amorphous-phase Si2N2O, reaction Si-N + CH3OH → Si-OCH3 + H-N of one molecule with one Si-N bond, at one 1.73 Å bond picked for a low transition state, with the attacked Si bonded to 1 O and 3 N, and the leaving N to 3 Si at angles of 93° and 156° to the bond, in the product / r2SCAN+rVV10 (remark: a learned potential made the glass; the attacked bond doesn't fully break) / distance from the attacked Si to the leaving N 2.06 Å / distance from the attacked Si to the molecule's O 1.65 Å / distance from the molecule's O to the transferred H 3.43 Å / distance from the leaving N to the transferred H 1.03 Å
amorphous hydrogenated silicon carbonitride (a-SiCN:H) containing 21 at.% hydrogen (Si46N32C26H28 model), reaction Si-N + HCl → Si-Cl + H-N of one molecule with one Si-N bond, at one 1.73 Å bond picked as typical, with the attacked Si bonded to 2 N and 2 C, and the leaving N to 3 Si at angles of 121° and 122° to the bond, with the molecule beside it, before it reacts / r2SCAN+rVV10 (remark: the glass is a bond-switching model) / distance from the attacked Si to the leaving N 1.73 Å / distance from the attacked Si to the molecule's Cl 4.38 Å / distance from the molecule's Cl to the transferred H 1.28 Å / distance from the leaving N to the transferred H 3.57 Å